Q: What does binary-encounter-Bethe (BEB) theory on Hartree-Fock orbitals with an ωB97M-V threshold give for gaseous pyrrole (remark: not checked against measurements)?
A: The total electron impact ionisation cross-section at 70 eV is 10.9 Å², the total electron impact ionisation cross-section at 100 eV is 10.6 Å², the total electron impact ionisation cross-section at 200 eV is 8.42 Å², the total electron impact ionisation cross-section at 500 eV is 4.95 Å² and the total electron impact ionisation cross-section at 1000 eV is 3.00 Å².

Task: estimate the HSE06 + Boltzmann transport with a constant relaxation time result for CSTi2 in P6_3/mmc (r2SCAN-optimized geometry) (remark: the same calculation in r2SCAN missed its lab check on Hall coefficients for a constant mean free path).
Answer: ordinary Hall effect (OHE) coefficient in a weak a-axis magnetic field at 295 K (negative for electrons) -18.8 ×10⁻¹⁰ m³/C, ordinary Hall resistivity per unit field ρH/B at 295 K for weak B along c (negative for electron-like conduction) -10.8 ×10⁻¹⁰ m³/C and 295 K ordinary Hall coeff. (low field, avg. over directions, − for electrons, + for holes) -16.1 ×10⁻¹⁰ m³/C

Task: estimate the RPBE//r2SCAN+rVV10 result for the etch step HCl(g) → Cl (on 3 Re) + H (on 3 Re) (HCl breaking its H-Cl bond) on bare Re(0001) (1.05 nm² cell) (remark: not checked against measurements; the saddle may be that of another motion).
Answer: ΔE‡ relative to the adsorbed state 0.00 eV, ETS − E_separated reactants 0.14 eV, backward reaction barrier 1.78 eV and effective activation energy Ea,eff (largest uphill climb from any state to a later one) 0.14 eV

Q: What does HSE06 on r2SCAN geometries give for an O atom (bonded to 3 In and 1 Zn; 3.82 Å from the defect) at interstitial H (charge +1; as a hydroxyl; nearest metals Ga at 2.4 Å, Zn at 2.5 Å, Zn at 2.6 Å, In at 2.9 Å and Zn at 2.9 Å) in amorphous InGaZnO4 generated with a cooling rate of 270 K/ps (remark: such values missed their lab check; a learned potential made the glass; includes a lasting rearrangement of the glass)?
A: The C_Q (e²qQ/h) of ¹⁷O is 1.80 MHz.

Task: estimate the rev-vdW-DF2 result for the surface reaction Mo(N(CH3)2)_ads → Mo_ads + N(CH3)2_ads on Mo(110).
Answer: Mo-N separation at the saddle point for the dissociating bond 2.54 Å, ν_imag of the transition state (magnitude, slab frozen) 192 cm⁻¹, net Bader charge of the adsorbate at the transition state -0.47 e and zero-point energy correction to the forward activation energy -0.03 eV

Q: What does r2SCAN+rVV10 give for a bilayer of WSSe (S-W-Se from the bottom) on WSe2 in AbA BcB stacking (sites lettered from the bottom, anions in capitals, strained to a common lattice) (remark: not checked against measurements)?
A: The vertical distance between the nearest atomic planes of adjacent layers is 3.168 Å, the potential step (top vacuum minus bottom vacuum) is 584.8 mV, the interlayer shear mode of rigid layers is 15.5 cm⁻¹, the wavenumber of the rigid-layer breathing mode is 25.9 cm⁻¹ and the transferred electron density Δn (bottom layer → top layer) is 3.85 ×10¹² cm⁻².

Task: estimate the HISS result for a Cu substitutional on Si (CuSi) in 4H-silicon carbide (at a hexagonal (h) Si lattice site, total spin moment 3 μB in the 0 charge state and 2 μB in the -1 charge state) (remark: such values missed their lab check).
Answer: photoluminescence linewidth at 0 K for recombination of a conduction-band electron with the defect in charge state 0 0.35 eV and 0 K emission peak width (FWHM) for capture of a VBM hole by the -1 charge state 0.34 eV

Q: What does r2SCAN on r2SCAN+rVV10 geometries give for a C atom (bonded to 2 H, C and P) of gaseous butylphosphonic acid (BuPO3H2) (free gas-phase molecule)?
A: The C Bader charge (ground state) is -0.64 e and the Bader atomic charge q(C) in the core-hole final state, hole charge counted is -1.37 e.

Task: estimate the RPBE//rev-vdW-DF2 result for the CH3N(CH2)CH3/W(110) adsorption system (remark: the same calculation in rev-vdW-DF2 missed its lab check).
Answer: formation energy taking CH4(g), NH3(g) and H2(g) as reference states 2.98 eV

Q: What does RPBE ΔSCF on r2SCAN+rVV10 geometries give for a C atom (in C2H6N; bonded to 3 H and N; one of 2 alike) of the adsorbed product of the step Hf(NMe2)4 → Hf(NMe2)3* + NMe2* on bare TiN(100) (coverage 0.86 per nm²) (remark: its lab check passed, but had no case like this; the program warned about the relaxation's electronic state; the product may have lower forms; the hole is probably overscreened in this small cell)?
A: The carbon 1s electron binding energy below the Fermi level after calibration against a single experimental peak is 286.11 eV.

Task: estimate the r2SCAN+rVV10 result for Na on W's site in 2H-WSe2 in P63/mmc (remark: the spin is unsure).
Answer: unpaired-spin count for q = 0 1 and on-site magnetic moment of Na in the 0 charge state, integrated over the PAW sphere 0.00 Bohr magnetons

Q: What does ωB97M-V/SMD//B3LYP-D4 give for the second intermediate in the aqueous cleavage of the Ti-O bond of Ti(OH)2F-OTi(OH)3 (a cluster model of TiO2) by HCl (3 further explicit waters, etchant at 1 mol/L, its parts already together, a path on which the metal first binds the new group; at this point: with the bond whole and a new group other than water on the metal)?
A: The Wiberg bond order (WBO) of the titanium–oxygen bond to the leaving group is 0.41, the q_IAO(central Ti) is 1.40 e, the partial charge on the leaving oxygen from intrinsic atomic orbital analysis is -0.77 e and the bond order (Wiberg) of the new Ti–Cl linkage is 0.68.

Q: What does LAK give for B2 nickel beryllide (r2SCAN-optimized geometry) (remark: the lattice has imaginary phonons at 295 K in one or more functionals)?
A: The Sharvin conductance per unit area through the (001) plane is 0.910 ×10¹⁵ S/m², the Sharvin conductance per unit area through the (110) plane is 0.847 ×10¹⁵ S/m² and the Sharvin conductance per unit area through the (111) plane is 0.862 ×10¹⁵ S/m².

Task: estimate the HSE06 ΔSCF on r2SCAN geometries result for B on Si's site next to a vacancy of O in Si2N2O in Cmc21 (charge +1, atom: B with 3 N at 1.47 to 1.48 Å, part of the defect) (remark: such values missed their lab check, which had only other elements).
Answer: B 1s XPS chemical shift vs. B on the Si site (q = -1) 0.82 eV

Task: estimate the r2SCAN + Boltzmann transport result for Al2O3/RuAl(110) interface with a thin melt-quenched Al2O3 layer on CsCl-type RuAl (areal atomic density of layer 50 nm⁻², 2 samples averaged, 101 Å² periodic surface cell) (remark: this method missed its lab check on pure metals; a learned potential made the layer).
Answer: diffusivity of surface scattering, 1 - p (0 if perfectly specular) 0.657, resistivity increase due to surface scattering times film thickness, per surface, for thick films, averaged over the direction of current flow 7.16 μΩ cm nm, excess resistivity × film thickness per surface, thick-film limit, for current flow along [001] 3.46 μΩ cm nm and excess resistivity × film thickness per surface, thick-film limit, for current flow along [1-10] 10.87 μΩ cm nm

Q: What does r2SCAN+rVV10 give for the reaction [C2H2N3]* + Ru(tmm)(CO)3 → [C2H2N3]Ru(tmm)(CO)2* + CO (Ru(tmm)(CO)3 = tricarbonyl(trimethylenemethane)ruthenium) at a full inhibitor layer of 1,2,4-triazole (bound by triazole + OH* → C2H2N3* + H2O; 3.4 per nm²), less one molecule per cell, on non-crystalline SiO2 with 4.1 surface OH groups per square nanometer (simulation cell cross-section 1.45 nm²) (remark: not checked against measurements; from a constrained structure, not a true saddle; one patch of a glass that a learned potential made; the slab has a lower form)?
A: The energy of the transition state with respect to the separated reactants is 1.28 eV and the ΔE‡ (from the adsorbed state) is 1.95 eV.

Q: What does transition-state theory on r2SCAN+rVV10 give for the reaction Hf(MeCp)2Me(OMe) → Hf(MeCp)2(OMe)* + Me* (Hf(MeCp)2Me(OMe) = methoxo(methyl)bis(methylcyclopentadienyl)hafnium) at a full inhibitor layer of bis(dimethylamino)dimethylsilane (bound by SiMe2(NMe2)2 → SiC6H17N2* + ½ H2; 1.9 per nm²) on pristine Ru(0001) (supercell area 1.57 nm², p_gas = 10 Pa) (remark: not checked against measurements; an unconfirmed saddle; the inhibitors move aside, over an unknown barrier; with estimated vibrations)?
A: The log10(A / s⁻¹) for the reaction from the adsorbed state at 250 °C is 10.4 and the base-10 logarithm of the unimolecular rate constant from the adsorbed state in s⁻¹ at 250 °C is -5.0.

Task: estimate the RPBE on r2SCAN geometries result for a single Ti vacancy in amorphous Ru50Ti50 (avg. over sites) (remark: not checked against measurements; a learned potential made the glass; only 1 site gave a value; sites were chosen for an easy hop of the host's atom).
Answer: formation energy referenced to bulk Ti 2.06 eV

Q: What does binary-encounter-Bethe (BEB) theory on Hartree-Fock orbitals with an ωB97M-V threshold give for gaseous RuCpCl(CO) (name: carbonylchloro(cyclopentadienyl)ruthenium) (remark: not checked against measurements; Hartree-Fock's electronic state may differ from DFT's)?
A: The total electron impact ionisation cross-section at 70 eV is 20.6 Å², the total electron impact ionisation cross-section at 100 eV is 20.4 Å², the total electron impact ionisation cross-section at 200 eV is 16.6 Å², the total electron impact ionisation cross-section at 500 eV is 9.90 Å² and the total electron impact ionisation cross-section at 1000 eV is 6.05 Å².

Q: What does r2SCAN meta-GGA give for an O atom (bonded to 2 In and 1 Zn; 2.78 Å from the defect) at interstitial H (charge -1; as H on metal; nearest metals Zn at 1.8 Å, In at 1.9 Å, Zn at 2.5 Å, In at 2.7 Å and Ga at 3.3 Å) in amorphous In-Ga-Zn-O (In:Ga:Zn = 3:1:2) (remark: such values missed their lab check; a learned potential made the glass; usually not the lowest form at this charge; includes a lasting rearrangement of the glass)?
A: The C_Q (e²qQ/h) of ¹⁷O is 4.31 MHz and the quadrupolar asymmetry is 0.33.

Q: What does ωB97M-V//r2SCAN+rVV10 give for iPrOH adsorbed on Si(100)-(2×1), with one H on each dimer atom (adsorbed as the whole molecule, 0.85 per square nanometre) (remark: not checked against measurements)?
A: The electronic adsorption energy ΔE_ads, exothermic negative is -0.43 eV.

Task: estimate the ωB97X-D3(BJ) result for gaseous SnCl4.
Answer: dipole moment 0.02 D

Q: What does r2SCAN meta-GGA give for B on O's site in alpha-Al2O3 in R-3c?
A: The QTAIM charge of the B atom with the defect in the +5 charge state is 2.41 e, the QTAIM charge of the B atom with the defect in the +3 charge state is 0.81 e, the QTAIM charge of the B atom with the defect in the +2 charge state is 0.07 e, the QTAIM charge of the B atom with the defect in the +1 charge state is -0.74 e, the QTAIM charge of the B atom with the defect in the 0 charge state is -1.64 e and the QTAIM charge of the B atom with the defect in the -1 charge state is -2.26 e.

Task: estimate the r2SCAN+rVV10 result for the reaction [C6H5N]H* + CoCp2 → [C6H5N]Co(C5H5)* + CpH (CoCp2 = bis(cyclopentadienyl)cobalt) at a full inhibitor layer of aniline (bound by aniline → C6H6N* + ½ H2; 2.0 per nm²) on pristine Co(0001) (simulation cell cross-section 1.47 nm²) (remark: a spectator ligand has slipped on or left its metal).
Answer: H–C distance between the reacting atoms in the transition state 1.09 Å, Co–N distance between the reacting atoms in the transition state 2.40 Å, N–H distance between the reacting atoms in the transition state 2.66 Å, shortest of 5 reacting Co–C distances in the TS geometry 1.97 Å and transition-state Co···C separation, maximum of 5 reacting pairs 2.55 Å

Q: What does r2SCAN-D4//ωB97X-D3(BJ) give for the gas-phase dissociative electron attachment e⁻ + CF3OCF3 → CF3OCF2⁻ + F (parent molecule: bis(trifluoromethyl) ether) (remark: not checked against measurements)?
A: The thermodynamic energy threshold E_thr at 0 K is 3.23 eV.

Q: What does DD-PBE0 give for an O vacancy in amorphous In-Ga-Zn oxide (In:Ga:Zn = 2:1:1) (171-atom sample no. 6, Fermi level at the conduction band minimum, against ½O2) (remark: a learned potential made the glass; not checked against measurements)?
A: The minimum formation energy among the sites for charge +2 is 2.57 eV and the minimum formation energy among the sites for charge 0 is 2.55 eV.

Task: estimate the r2SCAN+rVV10 result for polar Pca2₁ ZrO2 containing Cd on 6.25% of cation sites together with compensating O-site vacancies on 3.12% of O sites (unstressed, one Zr30Cd2O62 special quasi-random structure, single-domain, long axis labelled 1, positive 3 along the polarization relative to the fluorite parent phase).
Answer: clamped-ion piezoelectric stress constant e33 0.58 C/m², internal-strain part of the piezoelectric stress constant e33 -1.84 C/m² and elastic stiffness coefficient C33, clamped-ion contribution 402 GPa

Task: estimate the rev-vdW-DF2 on r2SCAN+rVV10 geometries result for single Ca atom on free-standing graphene with a six-atom vacancy (one ring removed) whose 6 edge atoms are each terminated by one H (remark: the same calculation in r2SCAN+rVV10 missed its lab check).
Answer: maximum binding energy over all sites, relative to the free atom (positive = bound) 1.06 eV, saddle-point energy for permeation relative to the free atom 0.46 eV, energy at the most stable site relative to an adatom on the pristine sheet -0.14 eV and energy of the penetration transition state referenced to the adatom on the pristine sheet 1.37 eV

Task: estimate the dielectric-dependent range-separated hybrid r2SCAN result for Sb on In's site beside a vacancy of Se in free-standing monolayer InSe.
Answer: charge state with the lowest formation energy at midgap EF 0.00 e, upper end of the range of stable charges 2 e and minimum stable charge state -2 e

Task: estimate the PBEsol on HSE06 geometries result for a H interstitial defect (H(i)) in monoclinic zirconia (charge 0, spin 1/2, about C1 symmetry, nucleus: Zr with 7 O at 2.05 to 2.30 Å, 5.71 Å from the atom with the most spin) (remark: this charge is never the stable one).
Answer: net unpaired spin inside the atomic Voronoi polyhedron 0.012 electrons

Q: What does DFT-LDA give for polar Pca2₁ HfO2 containing La on 12.5% of cation sites together with compensating O-site vacancies on 3.12% of O sites ((111) thin film under 0% epitaxial strain, equal biaxial, one Hf28La4O62 SQS supercell, single-domain, Cartesian 1 along the longest lattice vector of the polar cell, 3 along +P with fluorite as the zero of polarization) (remark: not checked against measurements; the polar phase is strongly distorted)?
A: The elastic constant C11 is 344 GPa, the elastic constant C22 is 375 GPa, the elastic constant C33 is 381 GPa, the elastic constant C23 is 144 GPa, the elastic constant C13 is 141 GPa and the elastic constant C12 is 140 GPa.

Q: What does RPBE//rev-vdW-DF2 give for the decomposition of adsorbed CH3Cl to adsorbed CH3 and adsorbed Cl on the silicon-terminated (10-11) face of hexagonal MoSi2 (remark: the reactant is unbound in this method, so this means little)?
A: The activation barrier relative to the adsorbed reactant is 1.20 eV.